{"formula": "RbLaPt₄", "sg": "P3̄m1", "xc": "r²SCAN+rVV10", "magnetic moment [μ_B/atom]": 0.0}